Fe$_2$Ni (Fd$\bar{3}$m, #227) was studied in r2SCAN, where its volume equals 12.0 Å³ per atom.

Al$_8$CuMo$_2$Ru (Pmm2, #25) (-2% biaxial strain in the (001) plane) was studied in r2SCAN, where its volume equals 17.1 Å³ per atom.